First-principles data

Q: What does DFT (r2SCAN) give for Mn₃Ru₄Ir₉ (R-3m)?
A: The gain of a spin spiral over the lowest collinear order is 0.0 meV per magnetic atom, the twist of the spin spiral is 0 ° per nm and the angle from collinear of the spiral's nearest spins that turn is 0.00 °.

Q: What does DFT (r2SCAN) give for Mg₃IrO₅ (P-42₁m)?
A: The volume is 9.9 Å³/atom.

Task: estimate the r²SCAN+rVV10 result for HfZrSnO₅ (Cmc2₁).
Answer: density 6.41 g/cm³, energy above competing phases 250 meV/atom and cohesive energy 6.79 eV/atom

Task: estimate the DFT (r2SCAN) result for Hf₃PtC₂ (Cmcm).
Answer: volume 14.5 Å³/atom

Task: estimate the DFT (r2SCAN) result for KLaNiN₂ (Cmce).
Answer: largest atomic moment 1.07 μB, magnetisation 0.00 T and lead of parallel spins over the best other order -33 meV per magnetic atom

Q: What does hybrid DFT (HSE06) give for MgBe₃O₄ (P1)?
A: The formation energy is -2.79 eV/atom.

Task: estimate the DFT (r2SCAN) result for LiHgPb₂ (R-3m).
Answer: formation energy -0.08 eV/atom

Task: estimate the r²SCAN+U+rVV10 result for FeRhO₂(SO₄) (P2₁/c).
Answer: calculated band gap 1.09 eV

Q: What does DFT (r2SCAN) give for MgReN₃ (P2₁)?
A: The bulk modulus is 64 GPa.

Q: What does r²SCAN+U give for Sr₄Ni₃O₉ (P321)?
A: The gain of a spin spiral over the lowest collinear order is 0.0 meV per magnetic atom, the angle from collinear of the spiral's nearest spins that turn is 0.00 ° and the twist of the spin spiral is 0 ° per nm.

Q: What does DFT (r2SCAN) give for ordered Sc₀.₇₅Al₀.₂₅N (P3m1)?
A: The volume is 11.3 Å³/atom.

Q: What does optB86b-vdW give for SbI₂Cl₇ (P-1)?
A: The density is 3.21 g/cm³ and the energy above competing phases is 56 meV/atom.

Task: estimate the r²SCAN+rVV10 result for NbMoMn₄AlSn (P4/mmm).
Answer: volume 15.4 Å³/atom

Q: What does DFT (r2SCAN) give for GeRuO₄ (I4₁md)?
A: The shear modulus is 134 GPa and the Young's modulus is 344 GPa.

Q: What does DFT (r2SCAN) give for Ti₂VMn₂C₂ (I4/mmm)?
A: The calculated band gap is 0.00 eV.

When LiI (Fm-3m) is measured, the band gap is 6.1 eV (rock salt, mostly low-temperature values).
Task: estimate the r²SCAN+rVV10 result for NaCl-type LiI.
Answer: calculated least direct gap 5.19 eV